DFT results

[r2SCAN+rVV10] Ca3PbTe4 [Pmmm]: calculated band gap Eg = 1.94 eV
[hybrid DFT (HSE06)] TlSb4F13 [I-4]: calculated band gap Eg = 6.03 eV